Computed values

DFT (PBE) gives Pb$_{10}$S$_{8}$TeSe [P$\bar{1}$] an excess enthalpy over a mechanical mixture of C2/m Pb$_{5}$S$_{4}$Se and C2/m Pb$_{5}$S$_{4}$Te of 1.914 meV per atom.